With scalar-relativistic LDA, we obtain for an isolated La⁰–Lu⁰ atom pair (pair energy minus the sum of the isolated-atom energies, lowest state found) (remark: not checked against measurements) a V(r = 2.6 Å) of -2.342 eV.
With rev-vdW-DF2, we obtain for splitting of chemisorbed CNH2 into adsorbed CNH and a hydrogen adatom on Si-terminated CoSi2(111) a length of the breaking N-H bond in the transition state of 1.52 Å, an imaginary frequency of the transition state (magnitude, rigid slab) of 1219 1/cm, a net Bader charge of the adsorbate at the transition state of -0.95 e and a ZPE difference between transition state and initial state of -0.21 eV.
Calculations on a parallel bilayer of WS2 in AbA BcB stacking (at +1% biaxial strain, sites lettered from the bottom, anions in capitals) with HSE06-D3(BJ) on r²SCAN+rVV10 geometries (remark: not checked against measurements) yield a dipole potential step (upper vacuum relative to lower vacuum) of -50.6 mV.
Calculations on the gas-phase reaction HfCp2(OH)2 → HfCp2(OH) + OH with PBE0-D3(BJ) (remark: not checked against measurements) yield a bond strength as the dissociation enthalpy at T = 298 K of 451.1 kJ mol⁻¹ and a ΔrS(298 K, 1 bar) of 174 J/(mol K).
Calculations on an O atom (bonded to 4 In; 2.48 Å from the defect) at an O vacancy (charge +2; the missing O was bonded to 4 In; nearest metals In at 2.0 Å, In at 2.2 Å, In at 2.3 Å, In at 3.0 Å and Ga at 3.2 Å) in amorphous In-Ga mixed oxide with a molar In-to-Ga ratio of 3:1 with r2SCAN meta-GGA (remark: such values missed their lab check; a learned potential made the glass) yield a ¹⁷O quadrupolar coupling constant C_Q of -2.92 MHz and a quadrupole asymmetry parameter η of 0.38.
With RPBE//r²SCAN+rVV10, we obtain for the ligand transfer F* + SiHCl(CH3)2 → H* + SiFCl(CH3)2, which hands H to a top Al atom (originally bonded to 3 O and 3 F) on fluorinated α-Al2O3(0001), θ(F) = 15.3 nm⁻² (surface unit cell of 1.37 nm²) (remark: not checked against measurements) a pre-reaction adsorption energy, negative for a bound state of 0.17 eV, a reaction energy from the separated reactants to the separated products of 0.46 eV, a reaction energy from the separated reactants to the adsorbed products, before desorption of 0.61 eV and a desorption energy (E_des) of the gas-phase product of -0.15 eV.
Calculations on the etch step *Pt + *Cl → PtCl(g) (the Pt is an adatom, and takes Cl from the terrace) on Pt(111) at a terrace loading of 0.9 Cl/nm² (surface unit cell of 1.07 nm²) with rev-vdW-DF2//r²SCAN+rVV10 (remark: not checked against measurements; its electronic state is in doubt; the saddle may be that of another motion) yield an Ea of 0.13 eV and an activation energy of the reverse reaction, measured from the adsorbed products of 0.58 eV.
Calculations on an O atom (bonded to 3 In and 1 Ga; 3.14 Å from the defect) at interstitial H (charge -1; as a hydroxyl; nearest metals In at 2.4 Å, In at 2.5 Å, In at 2.8 Å, In at 2.9 Å and In at 2.9 Å) in amorphous oxide with a metal composition of In:Ga:Zn = 4:1:1 with HSE06 on r²SCAN geometries (remark: such values missed their lab check; a learned potential made the glass; it may ionize in a larger cell; metals trap two of the electrons, and in HSE06 such forms are almost never as stable as charge +1; includes a lasting rearrangement of the glass) yield a ¹⁷O quadrupolar coupling constant C_Q of 2.88 MHz.
With r²SCAN on r²SCAN+rVV10 geometries, we obtain for a surface Mo atom (bonded to H and 10 Mo, and to 2 C of the adsorbate; 0.1 Å above the adsorbate-free surface's top heavy atom) beside the adsorbed product of the step Et* → CH2=CH2* + H* (earlier: Et is adsorbed alone) on Mo(110) (clean surface) (θ = 0.89 nm⁻²) (remark: the product may have lower forms) a Bader effective charge of molybdenum in the ground state of 0.46 e and a Mo Bader charge (core-hole state, incl. hole charge) of -0.01 e.
With DFT (PBEsol), we obtain for the band of the Si-O stretch of OH bonded to Si (mixed with the motion of the slab's own bonds; the higher in wavenumber of 2 such; one mode per cell) at the reacting site after the step Hf-O-H* + ZrCl4 → Hf-O-ZrCl3* + HCl (earlier: HfCl4 binds at O-H and loses Cl as HCl, then H2O replaces the grafted group's Cl with OH, releasing HCl (three times)) on alpha-cristobalite SiO2 (101) surface carrying 4.9 × 10¹⁴ single silanols/cm² (1.6 nm² supercell) (remark: the product may have lower forms) a mean bond length ⟨r⟩ of the stretching bonds of 1.624 Å.
Calculations on gaseous Ir(CO)(PMe3) (name: carbonyl(trimethylphosphine)iridium) with ωB97M-V//ωB97X-D3(BJ) yield an Ir 5d contribution to the orbital from which the electron is removed in vertical ionisation of 50 %, an Ir 6s contribution to the orbital from which the electron is removed in vertical ionisation of 45 % and a root-mean-square radius of the orbital emptied on vertical ionisation of 1.5 Å.
With r²SCAN-D4//ωB97X-D3(BJ), we obtain for gaseous CrO2I2 (name: diiododioxochromium) (remark: not checked against measurements; the double hybrid and the other functionals disagree; probably a little low, as the bonds to iodine come out too short) an EA (vertical) of 3.08 eV and a vertical electron detachment energy of the anion of 3.67 eV.
Calculations on one impact of a neutral 15 eV He atom on bare W(100) (incident along the normal, on a line that passes 1.08 Å from W at the top and 1.44 Å from W 1.5 Å below the top, slab at 0 K, depths below the host's highest atom, negative above it) with r²SCAN molecular dynamics (remark: one trajectory, not a mean) yield a projectile depth in the 16.4 fs snapshot of 0.16 Å, a projectile depth in the 19.9 fs snapshot of 0.36 Å, a projectile depth in the 28.6 fs snapshot of -0.15 Å, a projectile depth in the 32.7 fs snapshot of -0.68 Å, a projectile depth in the 41.2 fs snapshot of -2.36 Å and a projectile depth in the 46.5 fs snapshot of -3.50 Å.
With transition-state theory with Eckart tunneling on r²SCAN-D4//ωB97X-D3(BJ), we obtain for the gas-phase protolysis MoOCl3 + HI → MoOCl2I + HCl (remark: the same calculation in ωB97M-V missed its lab check on rates) a log₁₀ of the second-order rate constant (cm³ molecule⁻¹ s⁻¹) in the infinite-pressure limit at 100 °C of -12.2, a log₁₀ of the second-order rate constant (cm³ molecule⁻¹ s⁻¹) in the infinite-pressure limit at 200 °C of -12.5, a log₁₀ of the second-order rate constant (cm³ molecule⁻¹ s⁻¹) in the infinite-pressure limit at 300 °C of -12.7 and a log₁₀ of the second-order rate constant (cm³ molecule⁻¹ s⁻¹) in the infinite-pressure limit at 400 °C of -12.7.
With transition-state theory on ωB97M-V//r²SCAN+rVV10, we obtain for the reaction BH3(g) + H* → BH2* + H2(g) (exchange with a surface group; the two bonds swap partners) at a surface Si atom on Si(001)-(2×1)-H surface, one C atom located just below the surface reaction site (surface cell area 2.36 nm²) (remark: not checked against measurements; a barrierless path may exist; a higher saddle may lie on the way; the saddle covers only a later part of the step; the saddle may be that of another motion) a log10 of the reaction rate per free site in s⁻¹ from the gas at 1 Torr and 400 °C of 4.6 and a log10 of the reaction rate per free site in s⁻¹ from the gas at 1 Torr and 600 °C of 4.8.
Calculations on the gas-phase dissociative electron attachment e⁻ + AlCl3(NCMe) → AlCl2(NCMe)⁻ (as loosely held pieces) + Cl (NCMe: acetonitrile) with PBE0-D3(BJ)//ωB97X-D3(BJ) (remark: not checked against measurements) yield a thermodynamic threshold (T = 0 K) of 3.34 eV.